Computed values

| Crystal | System | Theory | Remark | Result |
|---|---|---|---|---|
| CH3CH2I* dissociation to CH3CHI* + H* on I/Rh(111) with 5.0 I atoms/nm² | supercell area of 1.01 nm² | RPBE//rev-vdW-DF2 | the clean surface's value is doubtful | transition-state destabilisation relative to the clean surface, both energies referenced to the gas (positive = less stable) 1.73 eV |
| non-crystalline In-Zn oxide of metal composition In:Zn = 1:2 | O atom (bonded to 2 In and 2 Zn; 3.88 Å from the defect) at interstitial H (charge -1; as H on metal; nearest metals Zn at 1.6 Å, In at 2.2 Å, Zn at 2.4 Å, Zn at 3.1 Å and In at 3.3 Å) | r²SCAN | not checked against measurements; a learned potential made the glass; usually not the lowest form at this charge; without the cell's charged background, about 0.2 eV higher per unit of positive charge; with the core hole its sign may differ | initial-state O 1s binding energy relative to the average for oxygen in the defect-free film -0.27 eV; O 1s binding energy shift without final-state effects, relative to the same atom in the absence of the defect -0.04 eV |
| interstitial H near the interface of amorphous Al2O3 on amorphous SiO2 | 4.7 Å into the amorphous SiO2 from interface 1, bonded to 1 O at charge +1, bonded to 1 Si at charge -1 | HSE | one site in one model | total spin magnetic moment (q = -1) 0.00 μB; shortest bond length of the H atom, to Si, charge state -1 1.480 Å; partial charge of the hydrogen atom from intrinsic atomic orbitals, charge state -1 -0.22 e |
| amorphous Co50Ta50 | melt-quenched, begun with parallel moments | LDA on PBEsol geometries | a learned potential made the glass | average size of the atomic magnetic moments 0.00 μB; peak magnitude of the atomic magnetic moments 0.12 μB |